r2SCAN predicts that the yttrium magnesium germanide Y2MgGe2 (P4/mbm) has a crystal density of 5.15 g/cm³, a formation energy ΔEcp relative to the most competing phases of -26 meV atom⁻¹, a cohesive energy Ec of 4.42 eV per atom and a density of states at the Fermi level of 0.25 per eV per atom.